Relaxed structures from a DFT study of interstitial Cl at the Frank partial of vacancy type in Si (Fd-3m)

They can include metastable forms and reference structures, such as a clean host or a free molecule. Learned potentials proposed many of the starting structures, and made any amorphous part.

The defect in the dipole's cell (ClSi616, net moment 1 μB), relaxed in r2SCAN:
617
Lattice="21.269 -20.057 -2.2998 19.0102 20.057 1.6686 0 0 15.3992" pbc="T T T"
Si 31.872 -7.106 -0.559
Si 34.043 -6.087 -0.578
Si 34.066 -3.696 -0.594
Si 36.286 -2.799 -0.626
Si 29.568 -3.744 -0.549
Si 22.982 -13.409 -0.358
Si 23.005 -11.065 -0.364
Si 29.713 -10.627 -0.449
Si 25.229 -10.225 -0.396
Si 25.235 -7.888 -0.396
Si 20.753 -7.285 -0.36
Si 27.418 -6.977 -0.441
Si 20.752 -4.977 -0.358
Si 27.404 -4.662 -0.422
Si 22.955 -4.199 -0.373
Si 18.614 -1.135 -0.375
Si 18.429 -17.281 -0.329
Si 20.701 -16.533 -0.341
Si 20.728 -14.185 -0.334
Si 16.206 -13.283 -0.288
Si 16.216 -10.927 -0.284
Si 18.496 -10.322 -0.323
Si 18.513 -8.005 -0.335
Si 14.026 -6.868 -0.286
Si 14.045 -4.538 -0.325
Si 16.352 -4.166 -0.344
Si 22.838 -1.913 -0.327
Cl 29.049 -1.732 -0.253
Si 24.964 -1.089 -0.287
Si 11.76 -9.686 -0.173
Si 11.735 -7.304 -0.15
Si 7.354 -6.039 -0.069
Si 24.831 1.175 -0.138
Si 7.39 -3.627 -0.035
Si 9.662 -2.883 -0.042
Si 2.818 -0.383 0.044
Si 27.092 1.463 0.01
Si 7.312 0.434 0.134
Si 9.548 -0.353 0.244
Si 30.805 0.711 0.991
Si 32.937 -0.373 1.165
Si 32.886 -2.861 1.283
Si 13.191 -1.369 1.274
Si 39.701 -0.383 1.301
Si 37.455 0.392 1.272
Si 30.757 -6.464 1.412
Si 30.802 -4.08 1.388
Si 15.47 -1.14 1.428
Si 32.926 3.74 1.4
Si 32.946 6.142 1.43
Si 26.364 -13.279 1.541
Si 26.389 -10.908 1.528
Si 28.577 -9.929 1.491
Si 28.608 -7.552 1.484
Si 24.12 -7.149 1.538
Si 24.127 -4.817 1.548
Si 26.318 -3.877 1.522
Si 19.649 -1.917 1.548
Si 15.438 1.124 1.527
Si 30.648 3.127 1.48
Si 21.853 -17.292 1.582
Si 24.113 -16.498 1.573
Si 17.317 -14.116 1.628
Si 24.133 -14.138 1.565
Si 19.594 -13.422 1.598
Si 19.622 -11.083 1.598
Si 21.875 -10.321 1.568
Si 21.895 -7.987 1.565
Si 15.115 -7.737 1.633
Si 17.407 -7.234 1.594
Si 17.431 -4.937 1.58
Si 19.652 -4.222 1.569
Si 12.971 -3.652 1.598
Si 21.799 -1.145 1.597
Si 17.544 1.946 1.6
Si 26.247 6.95 1.642
Si 28.521 7.466 1.58
Si 28.505 9.824 1.572
Si 24.073 10.996 1.63
Si 24.089 13.354 1.634
Si 12.84 -10.62 1.731
Si 15.116 -10.079 1.651
Si 26.091 -1.57 1.683
Si 21.702 1.155 1.673
Si 17.358 4.223 1.678
Si 23.932 4.201 1.673
Si 12.775 4.405 1.738
Si 26.224 4.619 1.679
Si 19.555 5.006 1.671
Si 19.544 7.313 1.678
Si 14.99 7.794 1.713
Si 21.779 8.046 1.663
Si 15.023 10.152 1.714
Si 21.795 10.364 1.656
Si 17.248 11.036 1.686
Si 17.278 13.388 1.682
Si 19.532 14.185 1.664
Si 19.561 16.535 1.669
Si 21.833 17.292 1.664
Si 8.407 -6.964 1.85
Si 10.658 -6.356 1.8
Si 10.666 -3.941 1.843
Si 23.839 1.926 1.773
Si 12.803 6.78 1.751
Si 10.57 10.555 1.763
Si 3.973 -3.547 1.915
Si 6.245 -2.798 1.906
Si 3.989 2.795 1.947
Si 10.694 3.131 1.932
Si 6.227 3.648 1.937
Si 6.236 6.039 1.911
Si 8.418 7.03 1.877
Si 6.194 -0.389 2.034
Si 27.675 0.169 1.97
Si 3.956 0.404 1.982
Si 10.57 0.67 2.226
Si 29.755 -0.58 2.771
Si 12.612 -0.126 3.142
Si 34.082 0.419 3.124
Si 34.035 -3.65 3.217
Si 29.607 -3.127 3.18
Si 36.273 -2.792 3.22
Si 36.313 -0.395 3.18
Si 31.891 -7.138 3.329
Si 34.036 -6.06 3.255
Si 34.03 2.838 3.297
Si 36.301 3.574 3.277
Si 29.717 -10.634 3.41
Si 27.481 -6.809 3.409
Si 27.527 -4.423 3.415
Si 16.476 -1.901 3.37
Si 14.226 1.575 3.446
Si 29.611 4.063 3.437
Si 31.871 7.053 3.379
Si 18.433 -17.278 3.525
Si 20.706 -16.526 3.512
Si 20.736 -14.176 3.518
Si 22.993 -13.39 3.494
Si 23.025 -11.038 3.488
Si 18.479 -10.341 3.528
Si 25.254 -10.171 3.455
Si 18.497 -8.022 3.517
Si 25.289 -7.81 3.453
Si 20.735 -7.3 3.494
Si 20.733 -4.993 3.494
Si 14.043 -4.542 3.524
Si 16.35 -4.168 3.504
Si 22.932 -4.218 3.48
Si 22.764 -1.936 3.543
Si 18.622 -1.139 3.465
Si 18.549 1.16 3.527
Si 29.615 6.466 3.45
Si 27.431 10.718 3.507
Si 16.181 -13.317 3.564
Si 16.197 -10.955 3.568
Si 14.023 -6.874 3.564
Si 24.872 -1.12 3.601
Si 20.688 1.936 3.589
Si 27.309 3.706 3.587
Si 13.975 3.857 3.637
Si 20.646 4.243 3.593
Si 16.162 4.812 3.613
Si 22.858 4.97 3.596
Si 16.158 7.138 3.63
Si 22.878 7.269 3.588
Si 25.16 7.8 3.568
Si 18.38 7.993 3.607
Si 25.163 10.142 3.551
Si 18.4 10.325 3.607
Si 13.884 10.861 3.649
Si 20.65 11.102 3.585
Si 13.914 13.235 3.64
Si 20.678 13.44 3.585
Si 16.134 14.128 3.61
Si 22.953 14.15 3.565
Si 16.156 16.494 3.602
Si 18.412 17.297 3.596
Si 11.759 -9.701 3.676
Si 11.732 -7.314 3.699
Si 24.843 1.15 3.708
Si 11.668 7.467 3.69
Si 11.707 9.852 3.687
Si 7.352 -6.033 3.786
Si 7.39 -3.623 3.818
Si 9.663 -2.882 3.809
Si 27.122 1.406 3.848
Si 9.56 6.303 3.801
Si 2.816 -0.382 3.895
Si 0.568 0.389 3.868
Si 7.364 2.867 3.866
Si 9.548 3.876 3.852
Si 7.314 0.434 3.983
Si 9.549 -0.353 4.094
Si 30.736 0.381 4.845
Si 32.965 -0.419 5.018
Si 30.733 -3.888 5.13
Si 32.91 -2.863 5.143
Si 13.198 -1.372 5.123
Si 37.45 0.394 5.121
Si 30.722 -6.336 5.206
Si 39.698 -0.382 5.152
Si 32.882 3.666 5.245
Si 28.577 -9.897 5.331
Si 28.617 -7.506 5.319
Si 15.479 -1.142 5.277
Si 30.613 2.924 5.273
Si 32.916 6.086 5.283
Si 21.853 -17.289 5.435
Si 24.113 -16.493 5.424
Si 24.137 -14.132 5.415
Si 19.588 -13.426 5.448
Si 26.366 -13.267 5.389
Si 19.619 -11.087 5.447
Si 26.395 -10.891 5.374
Si 21.874 -10.32 5.417
Si 21.897 -7.987 5.412
Si 17.396 -7.243 5.445
Si 24.124 -7.142 5.383
Si 17.422 -4.946 5.431
Si 24.131 -4.813 5.392
Si 19.64 -4.229 5.422
Si 26.322 -3.861 5.361
Si 12.972 -3.654 5.447
Si 19.617 -1.923 5.409
Si 15.433 1.122 5.375
Si 17.538 1.943 5.445
Si 28.544 7.387 5.395
Si 28.516 9.77 5.404
Si 17.309 -14.127 5.48
Si 15.106 -10.093 5.501
Si 15.107 -7.749 5.483
Si 26.073 -1.571 5.536
Si 21.757 -1.151 5.465
Si 21.703 1.15 5.519
Si 17.356 4.221 5.527
Si 23.941 4.19 5.516
Si 26.242 4.587 5.51
Si 19.552 5.005 5.519
Si 26.257 6.922 5.479
Si 19.542 7.312 5.527
Si 21.776 8.047 5.512
Si 21.793 10.365 5.506
Si 17.249 11.036 5.536
Si 24.07 11 5.477
Si 17.28 13.389 5.531
Si 24.089 13.358 5.483
Si 19.532 14.187 5.514
Si 19.561 16.536 5.519
Si 21.833 17.293 5.514
Si 12.832 -10.642 5.582
Si 10.659 -6.359 5.648
Si 23.846 1.917 5.613
Si 12.776 4.402 5.588
Si 12.805 6.776 5.602
Si 14.992 7.79 5.564
Si 15.026 10.148 5.566
Si 10.581 10.533 5.635
Si 8.412 -6.981 5.691
Si 10.666 -3.943 5.691
Si 8.419 7.025 5.732
Si 3.974 -3.547 5.765
Si 6.244 -2.796 5.757
Si 27.683 0.14 5.825
Si 3.958 0.405 5.83
Si 3.988 2.795 5.799
Si 10.694 3.13 5.782
Si 6.227 3.647 5.789
Si 6.237 6.037 5.764
Si 6.195 -0.387 5.883
Si 10.572 0.668 6.075
Si 29.722 -0.679 6.71
Si 36.314 -0.399 7.033
Si 12.614 -0.127 6.99
Si 34.074 0.398 6.984
Si 31.868 -7.084 7.123
Si 34.038 -6.063 7.1
Si 34.047 -3.665 7.07
Si 29.592 -3.155 7.055
Si 36.279 -2.795 7.071
Si 36.288 3.565 7.128
Si 29.716 -10.619 7.246
Si 16.471 -1.903 7.228
Si 34.016 2.814 7.151
Si 31.861 7.024 7.229
Si 22.991 -13.389 7.343
Si 23.024 -11.038 7.336
Si 25.254 -10.168 7.303
Si 25.29 -7.808 7.299
Si 20.735 -7.303 7.341
Si 27.481 -6.806 7.255
Si 20.733 -4.996 7.342
Si 27.511 -4.425 7.264
Si 22.934 -4.22 7.328
Si 18.615 -1.14 7.333
Si 14.229 1.573 7.297
Si 29.618 3.972 7.262
Si 29.617 6.401 7.286
Si 27.439 10.692 7.34
Si 18.42 -17.28 7.38
Si 20.698 -16.527 7.364
Si 20.733 -14.177 7.368
Si 16.171 -13.329 7.415
Si 16.192 -10.964 7.418
Si 18.475 -10.346 7.377
Si 18.496 -8.027 7.366
Si 14.02 -6.877 7.413
Si 14.041 -4.545 7.374
Si 16.348 -4.171 7.356
Si 22.758 -1.94 7.395
Si 18.538 1.158 7.372
Si 20.675 1.936 7.427
Si 27.309 3.687 7.433
Si 20.646 4.242 7.438
Si 22.86 4.968 7.436
Si 22.88 7.267 7.431
Si 25.163 7.802 7.397
Si 25.164 10.141 7.39
Si 20.651 11.102 7.434
Si 20.679 13.44 7.435
Si 22.953 14.149 7.415
Si 16.151 16.496 7.446
Si 18.408 17.298 7.444
Si 11.757 -9.704 7.522
Si 11.73 -7.317 7.547
Si 24.865 -1.12 7.46
Si 13.976 3.855 7.488
Si 16.163 4.808 7.463
Si 16.16 7.134 7.48
Si 11.675 7.454 7.546
Si 18.381 7.991 7.457
Si 11.72 9.833 7.545
Si 18.401 10.323 7.456
Si 13.884 10.87 7.492
Si 13.912 13.252 7.476
Si 16.135 14.131 7.457
Si 7.354 -6.039 7.627
Si 24.834 1.147 7.559
Si 7.391 -3.627 7.663
Si 9.663 -2.884 7.657
Si 2.821 -0.382 7.741
Si 0.577 0.391 7.712
Si 27.114 1.387 7.699
Si 7.365 2.865 7.716
Si 9.55 3.872 7.703
Si 9.563 6.297 7.653
Si 7.313 0.433 7.834
Si 9.55 -0.354 7.944
Si 30.721 0.318 8.718
Si 32.963 -0.454 8.878
Si 30.731 -6.367 9.047
Si 30.746 -3.946 8.975
Si 32.913 -2.897 8.997
Si 13.191 -1.371 8.974
Si 39.713 -0.382 8.994
Si 37.472 0.393 8.959
Si 15.47 -1.142 9.13
Si 32.865 3.632 9.104
Si 32.906 6.063 9.137
Si 26.366 -13.268 9.236
Si 26.394 -10.894 9.221
Si 28.578 -9.904 9.175
Si 28.616 -7.517 9.162
Si 24.125 -7.142 9.231
Si 24.128 -4.812 9.243
Si 26.315 -3.858 9.212
Si 15.438 1.122 9.227
Si 30.597 2.873 9.156
Si 28.547 7.37 9.229
Si 28.519 9.757 9.245
Si 21.855 -17.29 9.281
Si 24.114 -16.494 9.271
Si 17.302 -14.133 9.332
Si 24.137 -14.133 9.263
Si 19.583 -13.43 9.298
Si 19.617 -11.089 9.295
Si 21.873 -10.321 9.265
Si 15.107 -10.089 9.35
Si 21.898 -7.987 9.26
Si 15.11 -7.745 9.332
Si 17.4 -7.24 9.294
Si 17.427 -4.943 9.281
Si 19.647 -4.227 9.273
Si 12.97 -3.654 9.297
Si 19.636 -1.922 9.269
Si 21.783 -1.15 9.332
Si 17.544 1.944 9.299
Si 26.227 4.623 9.327
Si 26.25 6.946 9.312
Si 24.074 10.993 9.325
Si 24.09 13.352 9.331
Si 12.833 -10.634 9.429
Si 26.074 -1.564 9.391
Si 21.677 1.15 9.358
Si 23.808 1.923 9.444
Si 17.359 4.222 9.378
Si 23.934 4.196 9.36
Si 12.778 4.397 9.44
Si 19.556 5.005 9.368
Si 19.545 7.311 9.376
Si 14.993 7.791 9.411
Si 21.78 8.045 9.358
Si 15.027 10.15 9.408
Si 21.795 10.364 9.353
Si 17.25 11.036 9.385
Si 17.28 13.388 9.378
Si 19.533 14.186 9.363
Si 19.56 16.536 9.366
Si 21.833 17.293 9.363
Si 8.41 -6.977 9.535
Si 10.658 -6.359 9.496
Si 10.665 -3.943 9.54
Si 12.809 6.769 9.456
Si 10.57 10.569 9.455
Si 3.973 -3.549 9.613
Si 6.245 -2.799 9.604
Si 3.991 2.796 9.647
Si 10.695 3.126 9.633
Si 6.228 3.651 9.636
Si 6.238 6.043 9.609
Si 8.419 7.035 9.574
Si 6.194 -0.39 9.732
Si 27.67 0.164 9.702
Si 3.957 0.405 9.68
Si 10.57 0.667 9.926
Si 29.664 -0.849 10.49
Si 12.613 -0.126 10.842
Si 34.116 0.367 10.817
Si 34.045 -6.093 10.945
Si 34.063 -3.707 10.907
Si 29.561 -3.262 10.883
Si 36.287 -2.802 10.919
Si 36.352 -0.406 10.866
Si 31.868 -7.103 10.974
Si 33.981 2.788 11.024
Si 36.262 3.554 10.987
Si 29.716 -10.631 11.09
Si 25.28 -7.825 11.147
Si 27.468 -6.845 11.101
Si 27.489 -4.48 11.108
Si 16.47 -1.899 11.075
Si 14.23 1.572 11.149
Si 29.592 4.001 11.133
Si 29.613 6.42 11.14
Si 31.859 7.034 11.075
Si 18.429 -17.282 11.221
Si 20.703 -16.529 11.209
Si 20.734 -14.179 11.215
Si 22.99 -13.394 11.191
Si 23.021 -11.043 11.184
Si 18.482 -10.337 11.225
Si 25.249 -10.181 11.151
Si 18.503 -8.018 11.215
Si 20.742 -7.296 11.19
Si 20.743 -4.989 11.195
Si 14.044 -4.54 11.223
Si 16.351 -4.167 11.205
Si 22.946 -4.214 11.185
Si 18.613 -1.136 11.178
Si 18.549 1.162 11.229
Si 25.166 10.136 11.242
Si 27.438 10.698 11.178
Si 16.175 -13.311 11.265
Si 16.199 -10.949 11.267
Si 14.024 -6.871 11.262
Si 22.807 -1.931 11.264
Si 20.688 1.939 11.286
Si 27.277 3.79 11.262
Si 13.979 3.854 11.34
Si 20.65 4.245 11.29
Si 16.164 4.812 11.313
Si 22.864 4.973 11.287
Si 16.16 7.138 11.329
Si 22.882 7.271 11.28
Si 25.167 7.795 11.254
Si 18.383 7.992 11.306
Si 18.401 10.324 11.306
Si 13.885 10.863 11.335
Si 20.652 11.1 11.284
Si 13.914 13.236 11.317
Si 20.679 13.439 11.284
Si 16.135 14.126 11.304
Si 22.954 14.147 11.264
Si 16.157 16.49 11.294
Si 18.412 17.297 11.293
Si 11.759 -9.692 11.37
Si 11.733 -7.309 11.396
Si 24.929 -1.116 11.351
Si 24.777 1.152 11.384
Si 11.669 7.468 11.385
Si 11.707 9.855 11.374
Si 7.354 -6.04 11.476
Si 7.39 -3.628 11.513
Si 9.662 -2.884 11.507
Si 27.019 1.526 11.473
Si 9.549 3.874 11.549
Si 9.562 6.301 11.496
Si 2.818 -0.383 11.593
Si 0.571 0.39 11.566
Si 7.365 2.865 11.563
Si 7.313 0.433 11.682
Si 9.549 -0.354 11.794
Si 30.97 0.098 12.191
Si 33.104 -0.597 12.705
Si 30.744 -3.969 12.825
Si 13.192 -1.369 12.824
Si 37.46 0.389 12.821
Si 30.726 -6.396 12.905
Si 32.957 -2.988 12.856
Si 39.705 -0.384 12.851
Si 28.578 -9.928 13.022
Si 28.605 -7.55 13.011
Si 15.471 -1.142 12.98
Si 32.838 3.674 12.974
Si 32.909 6.095 12.988
Si 21.854 -17.293 13.13
Si 24.113 -16.499 13.12
Si 24.133 -14.139 13.112
Si 19.593 -13.421 13.144
Si 26.365 -13.279 13.084
Si 19.625 -11.08 13.144
Si 26.389 -10.908 13.069
Si 21.879 -10.315 13.114
Si 21.906 -7.977 13.109
Si 17.41 -7.229 13.143
Si 24.136 -7.132 13.081
Si 17.433 -4.934 13.13
Si 24.158 -4.791 13.096
Si 19.652 -4.22 13.122
Si 26.365 -3.831 13.07
Si 12.971 -3.653 13.147
Si 19.633 -1.916 13.111
Si 15.439 1.121 13.078
Si 17.544 1.946 13.15
Si 28.537 7.416 13.075
Si 28.513 9.788 13.088
Si 17.315 -14.117 13.175
Si 15.122 -10.066 13.2
Si 15.12 -7.728 13.182
Si 26.281 -1.493 13.225
Si 21.777 -1.141 13.168
Si 21.701 1.16 13.222
Si 30.5 3.19 13.193
Si 17.359 4.224 13.227
Si 23.939 4.207 13.216
Si 26.236 4.62 13.223
Si 19.557 5.006 13.219
Si 26.252 6.948 13.184
Si 19.545 7.312 13.227
Si 21.781 8.045 13.21
Si 21.796 10.363 13.204
Si 17.249 11.036 13.235
Si 24.075 10.993 13.175
Si 17.278 13.388 13.229
Si 24.09 13.352 13.181
Si 19.532 14.185 13.213
Si 19.561 16.535 13.217
Si 21.833 17.292 13.213
Si 12.848 -10.601 13.279
Si 10.658 -6.357 13.347
Si 23.839 1.935 13.314
Si 12.775 4.405 13.286
Si 12.803 6.781 13.299
Si 14.991 7.795 13.262
Si 15.023 10.154 13.261
Si 10.569 10.557 13.306
Si 8.41 -6.974 13.388
Si 10.665 -3.942 13.391
Si 27.747 0.465 13.425
Si 8.419 7.028 13.421
Si 3.974 -3.549 13.463
Si 6.245 -2.8 13.454
Si 3.956 0.403 13.53
Si 3.99 2.794 13.495
Si 10.694 3.132 13.481
Si 6.227 3.648 13.484
Si 6.237 6.038 13.456
Si 6.194 -0.39 13.582
Si 10.569 0.67 13.775
Si 29.988 0.978 14.017
Si 36.32 -0.402 14.732
Si 12.612 -0.124 14.691
Si 34.086 0.396 14.67
Si 34.017 2.828 14.844
Si 36.292 3.569 14.823
Si 16.471 -1.899 14.925
Si 31.869 7.079 14.929
Si 14.229 1.576 14.997
Si 29.588 6.604 15.041
Si 27.436 10.704 15.036
Si 18.55 1.163 15.078
Si 20.689 1.94 15.139
Si 20.649 4.245 15.142
Si 29.575 4.269 15.073
Si 22.862 4.973 15.142
Si 22.881 7.271 15.135
Si 25.163 7.803 15.113
Si 25.164 10.143 15.097
Si 20.652 11.101 15.134
Si 20.678 13.439 15.134
Si 22.954 14.147 15.114
Si 16.157 16.49 15.147
Si 18.412 17.296 15.144
Si 27.305 3.764 15.168
Si 13.976 3.859 15.187
Si 16.163 4.813 15.162
Si 16.158 7.139 15.179
Si 11.668 7.468 15.237
Si 18.382 7.992 15.156
Si 11.707 9.853 15.229
Si 18.4 10.325 15.156
Si 13.882 10.867 15.193
Si 13.91 13.244 15.181
Si 16.134 14.126 15.158
Si 9.559 6.303 15.348
Si 0.572 0.388 15.417
Si 7.364 2.866 15.414
Si 9.548 3.876 15.4
